Within LDA, 3R-tungsten disulphide [R3m] (+2.4% axial strain in the [11̄00] direction) is found to have a theoretical E_gap of 0.92 eV. In experiments on unstrained WS2 (3R, R3m), the optical gap is 2.07 eV.